Measurements on undoped InGaO3 (β-Ga2O3 type, C2/m) find a band gap of 3.3 eV (approximate). When Fe substituting for In in hexagonal InGaO3 (P63/mmc) (1 in 6) is calculated with RS-DDH, the calculated widest gap near the Fermi level is 3.709 eV, the calculated gap between filled and empty levels is 3.709 eV, the net spin moment of the cell is 5 μB and the largest spin moment on one atom is 4.256 μB.